Calculated properties

With BLYP, we obtain for the (010) face of Au4Cu5Zn (space group C2/m, no. 12) (film 7.7 angstroms in thickness) a calculated VBM–CBM gap of 0.00 eV.
Calculations on a (110)-oriented slab of Zr2PdAl (≈11-Å-thick layer) with LDA yield a calculated VBM–CBM gap of 0.00 eV.
Calculations on the (001) face of LaZnAl (space group Pnma, no. 62) (film 11.2 angstroms in thickness) with HSE06 yield a calculated VBM–CBM gap of 0.00 eV.
With PBEsol, we obtain for the (11-20) face of BaSrPdAl (space group R3m, no. 160) (film 4.4 angstroms in thickness) a calculated VBM–CBM gap of 0.00 eV.
With HSE06, we obtain for the (001) face of Pt6Cu5Sb (space group Immm, no. 71) (film 5.9 angstroms in thickness) a calculated VBM–CBM gap of 0.00 eV.
With WC, we obtain for the (100) face of Zn3Sb2 (space group P-1, no. 2) (film 4.2 angstroms in thickness) a calculated VBM–CBM gap of 1.07 eV.
Calculations on Mo4Pd5Pt3 (space group C2) with AM05 yield a calculated VBM–CBM gap of 0.00 eV.
With HLE17, we obtain for the (010) face of ZrPdGe (space group Pnma, no. 62) (film 7.9 angstroms in thickness) a calculated VBM–CBM gap of 0.00 eV.
Calculations on the (110) face of Pd5Te (space group C2/m, no. 12) (film 9.2 angstroms in thickness) with HSEsol yield a calculated VBM–CBM gap of 0.00 eV. Experiment gives bulk Pd5Te (phase not stated) a band gap of 0 eV (a metal, no gap).
With HSE06, we obtain for the (11-20) surface of Cu2FeAlO4 (space group P-3m1) (4.2 Å film) (remark: doubtful: the result may owe much to the strain of another method's geometry) a calculated VBM–CBM gap of 1.09 eV.
With r²SCAN, we obtain for the (10-10) face of K2Mg2Si2O7 (space group P-31m, no. 162) (film 8.8 angstroms in thickness) a calculated VBM–CBM gap of 3.87 eV.
Calculations on the (001) face of ordered RhAs0.5Sb0.5 (space group P21/c, no. 14) (film 11.5 angstroms in thickness) with HSE06 yield a calculated VBM–CBM gap of 0.00 eV.
With HSE06, we obtain for the (100) face of RaMnSbF (space group P4/nmm, no. 129) (film 6.7 angstroms in thickness) (remark: not the ground state) a calculated VBM–CBM gap of 0.00 eV.
Calculations on the (100) face of ordered SrSe0.8Te0.2 (space group I4/m, no. 87) (film 14.9 angstroms in thickness) with r²SCAN yield a calculated VBM–CBM gap of 2.43 eV.
With HSE03, we obtain for the (100) face of Ag2GaBO4 (space group I-4, no. 82) (film 9.7 angstroms in thickness) a calculated VBM–CBM gap of 1.99 eV.
With HSE06, we obtain for a (100)-oriented slab of SrAu5Zn (approximately 11 Å thick, with Ag on the outermost Au sites) a calculated VBM–CBM gap of 0.00 eV.
Calculations on CaLa3In8 (space group R3m, no. 160) with mBEEF yield a calculated VBM–CBM gap of 0.00 eV.
With HSE12, we obtain for the (100) face of SrSeO3 (space group P21/m, no. 11) (film 4.2 angstroms in thickness) a calculated VBM–CBM gap of 5.85 eV.
Calculations on Sn4S6SeTe (space group R3m, no. 160) with r²SCAN yield a calculated VBM–CBM gap of 0.57 eV.
With GW (G0W0@r2SCAN), we obtain for Co4As3PS4 (space group Cm, no. 8) (remark: doubtful) a calculated VBM–CBM gap of 0.93 eV.
With HSE06, we obtain for the (110) face of ordered Ge0.75Si0.25 (space group I-42d, no. 122) (15.9 Å thick hydrogen-passivated film) a calculated VBM–CBM gap of 1.42 eV.
Calculations on the (001) surface of Sc3Au2Ga4 (space group C2/m) (21.9 Å film) with HSE06 yield a calculated VBM–CBM gap of 0.00 eV.
Calculations on the (100) face of orthorhombic perovskite NaCoF3 (film 5.6 angstroms in thickness) with PBEsol (remark: not the ground state) yield a calculated VBM–CBM gap of 0.22 eV.
With HISS+SOC, we obtain for the (11-20) face of In2Ga2PSb3 (space group P3m1, no. 156) (film 8.7 angstroms in thickness) a calculated VBM–CBM gap of 1.55 eV.